| Compound | System | Method | Remark | Energy of removal at the most favourable site found, using surface ligands where any are needed [eV] |
|---|---|---|---|---|
| GaN(10-10), with one OH on each top Ga and one H on each top N, after replacing 6.1 OH per nm² by Br | removal of one surface atom as GaBr3(g), 0.99 nm² cell | HSE06//r²SCAN+rVV10 | not checked against measurements; an upper bound | 3.94 |
| initially bare Si$_{0.5}$Ge$_{0.5}$(100)-p(2×2) with buckled dimers after adsorption of 4.9 HF per nm² | removal of one surface atom as SiF4(g), A = 1.23 nm² per surface cell | r²SCAN+rVV10 | not checked against measurements; a rebuilt layer, which a real surface needn't reach; an upper bound; one random arrangement of the alloy | 1.85 |
| initially bare tetragonal SrTiO3(001), SrO-ended, after replacing 2.5 O per nm² by 2 F each | removal of one surface atom as TiF4(g), 1.21 nm² cell | RPBE//r²SCAN+rVV10 | not checked against measurements; an upper bound | 6.28 |
| hydroxylated α-Al2O3(1-102), with 4.1 terminal OH and 4.1 bridging OH per nm², after adsorbing 3.3 HF per nm² | removal of one surface atom as H2O(g), A = 1.22 nm² per surface cell | RPBE//r²SCAN+rVV10 | not checked against measurements; an upper bound; the starting surface has a lower form | 0.99 |
| HF-covered rutile GeO$_2$(110) (8.4 HF/nm², initially bare) | removal of one surface atom as H2O(g), A = 1.07 nm² per surface cell | RPBE//r²SCAN+rVV10 | not checked against measurements; an upper bound; sensitive to the slab's thickness | 0.40 |
| Ge(100)-(2×1), with one H on each dimer atom, after replacing 6.3 H per nm² by F | removal of one surface atom as GeF(g), 1.28 nm² cell | r²SCAN+rVV10 | not checked against measurements; an upper bound | 4.34 |
| initially bare α-quartz SiO2(0001), closed by siloxane bridges, after adsorbing 7.0 HBr per nm² | removal of one surface atom as SiBr4(g), 1.44 nm² cell | r²SCAN+rVV10 | not checked against measurements; a rebuilt layer, which a real surface needn't reach; an upper bound | 6.07 |
| 4H-SiC(000$\bar{1}$) terminated by one H per top-layer C atom, after adsorption of 4.1 HCl nm⁻² | removal of one surface atom as SiCl3(g), A = 0.98 nm² per surface cell | HSE06//r²SCAN+rVV10 | not checked against measurements; a rebuilt layer, which a real surface needn't reach; an upper bound; on the hexagonally stacked one of this polytype's two terraces | 3.04 |
| initially unpassivated InP(110) with iodine adsorbed to an areal density of 4.1 atoms/nm² | removal of one surface atom as InI3(g), A = 1.47 nm² per surface cell | HSE06//r²SCAN+rVV10 | not checked against measurements; a rebuilt layer, which a real surface needn't reach; an upper bound | 2.92 |
| initially unpassivated GaAs(110) with chlorine adsorbed to an areal density of 13.3 atoms/nm² | removal of one surface atom as AsCl3(g), A = 1.35 nm² per surface cell | r²SCAN+rVV10 | not checked against measurements; a rebuilt layer, which a real surface needn't reach; an upper bound | 3.08 |
| diamond(111), with one H on each top C atom, after adsorbing 1.1 HF per nm² | removal of one surface atom as CF(g), A = 0.88 nm² per surface cell | RPBE//r²SCAN+rVV10 | not checked against measurements; a rebuilt layer, which a real surface needn't reach; an upper bound; this coverage is unstable against its neighbours, or a lower structure was missed | 8.09 |
| Cl adsorbed on clean Au(100), coverage 5.9 nm⁻² | removal of one surface atom as AuCl3(g), A = 1.34 nm² per surface cell | rev-vdW-DF2//r²SCAN+rVV10 | not checked against measurements; an upper bound | 4.19 |